Calculated properties

## At1 Cs1 F2 (No. 166)
HSE06 results
theoretical E_g: 3.24 eV

## Mn3 O24 P6 V1 (No. 146)
HSE06 results
theoretical E_g: 0.19 eV

## As1 Ca2 Cr1 O6 (No. 11)
HSE06 results
theoretical E_g: 3.02 eV

## La1 Mn5 O13 Sr4 (No. 6)
r2SCAN+U results
theoretical E_g: 1.28 eV